- WPt2Ni (space group I4/mmm): TPSS enthalpy of formation -0.24 eV atom⁻¹
- NaBGeO4 (space group #82): DFT (PBEsol) enthalpy of formation -2.10 eV atom⁻¹
- Fe6AlGaSi4 (space group #139): HSE06 hybrid DFT enthalpy of formation 0.07 eV atom⁻¹
- TiZrS3Se (space group #8): HSE06 hybrid DFT (remark: doubtful: it includes the strain energy of another functional's geometry) enthalpy of formation -1.54 eV atom⁻¹
- In3AlP3As (space group #160): r2SCAN+D3(BJ)-ATM enthalpy of formation -0.42 eV atom⁻¹
- Na2PbGeTe4 (space group #121): PET-MAD-S 1.6 (machine-learned potential) enthalpy of formation -0.60 eV atom⁻¹
- W3Te (space group #223): DFT-LDA enthalpy of formation 0.73 eV atom⁻¹
- BaSrZnP2 (space group #36): HSE06 hybrid DFT enthalpy of formation -1.06 eV atom⁻¹